Simulation summary

rutile SnO2 (P42/mnm), vacancy of Sn next to interstitial H, charge -2, spin 1/2, about C1 symmetry, nucleus: Sn with 6 O at 2.02 to 2.07 Å, 2.07 Å from the atom with the most spin by DFT-HSE06 (remark: the isotropic part lacks core polarization) -> A(¹¹⁹Sn) principal value (smallest in magnitude) 223 MHz, ¹¹⁹Sn hyperfine A-tensor eigenvalue with the second-largest absolute value 231 MHz, A(¹¹⁹Sn) principal value (largest in magnitude) 244 MHz